DFT-PBEsol predicts that Ag8Ge (space group I4/mmm, #139) has an elastic stiffness constant C33 of 138.1 GPa, an elastic stiffness constant C44 of 47.46 GPa, a Poisson's ratio (Hill) of 0.380, a polycrystalline longitudinal elastic wave velocity v_l of 3.868 km/s, a speed of sound (shear waves, polycrystal) of 1.701 km/s and a θ_D from elastic constants of 223.7 K.
DFT-PBEsol predicts that Pt2Cu3 (space group P4_2/m, #84) has an elastic stiffness constant C33 of 280.4 GPa, an elastic stiffness constant C44 of 94.25 GPa, a Poisson's ratio (Hill) of 0.364, a polycrystalline longitudinal elastic wave velocity v_l of 4.458 km/s, a speed of sound (shear waves, polycrystal) of 2.064 km/s and a θ_D from elastic constants of 295.1 K.
hybrid DFT (HSE06) predicts that Sr3HfAl2O9 (space group P-3m1) has an elastic stiffness constant C33 of 281.0 GPa, an elastic stiffness constant C44 of 84.65 GPa and a Poisson's ratio (Hill) of 0.276.
hybrid DFT (HSE06) predicts that NbRuAl2 (space group P4/mmm, #123) has an elastic stiffness constant C33 of 276.8 GPa, an elastic stiffness constant C44 of 123.8 GPa and a Poisson's ratio (Hill) of 0.246.
DFT (r2SCAN) predicts that SrInP (space group P4/nmm) has an elastic stiffness constant C33 of 90.25 GPa, an elastic stiffness constant C44 of 19.49 GPa, a Poisson's ratio (Hill) of 0.223, a polycrystalline longitudinal elastic wave velocity v_l of 4.067 km/s, a speed of sound (shear waves, polycrystal) of 2.427 km/s and a θ_D from elastic constants of 260.0 K.
DFT-PBEsol predicts that BaCa2Mg9 (space group R-3m) has an elastic stiffness constant C33 of 59.96 GPa, an elastic stiffness constant C44 of 20.07 GPa and a Poisson's ratio (Hill) of 0.247.
DFT-PBEsol predicts that MgScPd4Ga2 (space group R-3m, #166) has an elastic stiffness constant C33 of 227.4 GPa, an elastic stiffness constant C44 of 30.50 GPa, a Poisson's ratio (Hill) of 0.384, a polycrystalline longitudinal elastic wave velocity v_l of 4.655 km/s, a speed of sound (shear waves, polycrystal) of 2.023 km/s and a θ_D from elastic constants of 274.9 K.
PBEsol+D3(BJ) gives Ca3PClI2 (space group P4/mmm, #123) an elastic stiffness constant C33 of 96.73 GPa, an elastic stiffness constant C44 of 14.80 GPa, a maximum phonon frequency at Γ (simulation cell) of 259.9 cm⁻¹, a Poisson's ratio (Hill) of 0.241, a polycrystalline longitudinal elastic wave velocity v_l of 4.561 km/s and a speed of sound (shear waves, polycrystal) of 2.664 km/s.